First-principles data

- LaNiPb3(111) surface (Cmmm, no. 65), NM calculation: r2SCAN work function φ 3.67 eV
- Sr3SnO5 (Imma, no. 74): r2SCAN formation energy -2.68 eV atom⁻¹
- Li2PtAl2 (I4/mmm, no. 139): r2SCAN volume 15.3 Å³/atom
- BaCu(0001) surface (P63/mmc, no. 194), slab: large: r2SCAN energy of hydrogen adsorption with the regularized-restored SCAN (r²SCAN) functional -0.58 eV, energy of adsorption of CH3 (r²SCAN meta-GGA) 0.14 eV, E_ads(H) − E_ads(CH3) (r²SCAN) -0.72 eV
- HgCdTe2 (R3m): r2SCAN high-frequency dielectric constant ε∞ (r2SCAN) 11.53
- NbO(AsO4) (P4/n, no. 85), (001) facet: r2SCAN E_vac − E_VBM 9.30 eV
- Ta3Pd4 (P4/mmm, no. 123): r2SCAN volume 16.1 Å³/atom
- Ce3Pd2O8(112) surface (I4/mmm, no. 139), on: cation: r2SCAN E_ads(NH3) on a metal or metalloid ion -1.88 eV
- BiCuS2 (Pnma): PBEsol D_calc 6.60 g/cc, E_compound − E_competing phases -1 meV atom⁻¹; vs expt.: density = 6.38 g/cm³ (emplectite, 298 K)
- PdCu47Ge6 (P1): r2SCAN incompressibility 153 GPa
- Ag32O16N15HS8 (P1): r2SCANh theoretical min. direct gap 1.75 eV, D_calc 6.39 g/cc
- C14 MoBe2 (P63/mmc), (10-11) surface: r2SCAN surface energy γ 3.35 J/m²
- Y8MgCd3Se16(110) surface (P-4m2, no. 115): r2SCAN+rVV10 surface energy γ 0.64 J/m²
- NaInS2 (R-3m, no. 166): r2SCAN+rVV10 net magnetic moment μ 0.00 μB per atom
- Ti6Ta3Sn4C6 (R-3m, no. 166): r2SCAN theoretical electronic band gap 0.00 eV
- Cu2Ta4O11 (C2/c, no. 15), N-for-O substitution (N_O): the study of a defect (r2SCAN, against HSE06's band edges, with one trapped carrier's self-interaction removed) defect formation energy (DFE) with EF at the center of the band gap, under defect-favoring growth conditions 3.20 eV
- Ni7Si (Fm-3m, no. 225): PBEsol rigidity modulus 99 GPa, tensile modulus 261 GPa
- HfTaB3(010) surface (Cmcm, no. 63): r2SCAN surface energy γ 4.01 J/m²
- Hf2RuTl2 (I4/mmm, no. 139): r2SCAN net magnetic moment μ 0.00 μB per atom
- LaPtIn2 (Cmcm), (021) surface: r2SCAN work function φ 3.47 eV
- ordered Ba0.5Sr0.5S (R-3m, no. 166): r2SCAN+rVV10 D_calc 4.02 g/cc, E_compound − E_competing phases 13 meV atom⁻¹, atomisation energy per atom 5.04 eV atom⁻¹
- Sm3AlO6 (Cmc21, no. 36): r2SCAN+rVV10 incompressibility 151 GPa
- RuMo8S15 (Cm, no. 8): r2SCAN+rVV10 highest magnetic moment on any atom 1.74 μ_B, saturation magnetic polarisation Js 0.00 T, min(E_non-FM) − EFM -13 meV per magnetic atom
- SrLaYO4 (Pnma, no. 62): r2SCAN formation energy -3.54 eV atom⁻¹